{"compound": "WAlO4", "space_group": "Cmmm", "method": "SCAN", "remark": "doubtful: it includes the strain energy of another functional's geometry", "energy of formation [eV per atom]": -2.70}
{"compound": "Zn₂Pt₃Sr", "space_group": "P6/mmm", "method": "SevenNet-0 (machine-learned potential)", "energy of formation [eV per atom]": -0.75}
{"compound": "In₃GaN₃As", "space_group": "P3m1", "method": "DFT (PBEsol)", "energy of formation [eV per atom]": 0.05}
{"compound": "Th2NAsO", "space_group": "P3m1", "method": "SevenNet-0 (machine-learned potential)", "energy of formation [eV per atom]": -2.31}